Calculated properties

the Zr5Mo(101) surface (P4/mmm) (9.5 Å film) was studied in r2SCAN meta-GGA, where its electronic density of states near the Fermi level (within about 0.2 eV) equals 1.402 states/eV per atom.
Within SCAN, a neutral Ge monovacancy (site 5 of 5) in ordered Sn0.25Ge0.75 (C2) (36-atom cell) is found to have an electronic density of states near the Fermi level (within about 0.4 eV) of 0.198 states/eV per atom.
Within r²SCAN+rVV10, Ag on the Pt site in MnP-type PtSi (1 in 16) is found to have an energy of substitution of 2.4 eV.
Rh2ZnSn4 (R-3m) was studied in HSE12s, where its electronic density of states near the Fermi level (within about 0.2 eV) equals 0.330 states/eV per atom.
CaPtO3 (P6_322) was studied in HSE06 hybrid DFT, where its formation enthalpy equals -1.6 eV per atom.
Within TM, Cd3ZnHg2O6 (C2/m) (remark: doubtful: it includes the strain energy of another functional's geometry) is found to have an E_mix (ref. CdHgO2 and CdZnO2, both R-3m) of 41.33 meV/atom.
Neutral Ti on the Cu site in ordered Hf0.5Ti0.5CoCuAl (P-4m2) (32-atom cell, from the pure elements) was studied in r2SCAN meta-GGA, where its E_form equals 0.3 eV.
Within r2SCAN meta-GGA, the Pb3SnS2Se2(110) surface (P4/mmm) (6.0 Å film) is found to have a conduction band minimum below the vacuum level of 2.8 eV.
Neutral Br on the Ge site in Cs2GeBr6 (Fm-3m) (36-atom cell, from the pure elements) was studied in r2SCAN meta-GGA, where its E_form equals 4.4 eV.
Ca2Mg3Zn (R-3m) was studied in DFT (PBEsol), where its electronic density of states near the Fermi level (within about 0.4 eV) equals 0.656 states/eV per atom.
the PtSbAs(001) surface (P2_13) (6.2 Å film) was studied in GW (G₀W₀@r²SCAN), where its theoretical smallest valence-to-conduction band gap at the same k-point equals 0.930 eV.
A neutral Ta monovacancy in TaNbSn (I4mm) (27-atom cell, from the pure elements) was studied in r2SCAN meta-GGA, where its E_form equals 1.9 eV.
Within DFT (PBEsol), Be on the Al site (next to 1 N) in Al6C3N2 (R-3m) (1 in 24) is found to have an energy of substitution of 0.0 eV.
Within HSE06 hybrid DFT, Sn substituting for Ga (site 2 of 4) in Ga4Al2AsSb5 (P1) (1 in 12) is found to have a theoretical largest energy gap near the Fermi level of 0.218 eV and a theoretical E_LUMO − E_HOMO of 0.000 eV.
Within MACE-MPA-0+D3(BJ) (machine-learned potential), Bi2S2Se (R-3m) is found to have a lowest q = 0 optical phonon frequency ν_opt (minus sign if imaginary) of 44.42 cm-1.
A neutral Hf-on-Sn antisite in Mg2HfSnO6 (R3) (40-atom cell, from the pure elements) was studied in HSE06 hybrid DFT, where its E_form equals -5.7 eV.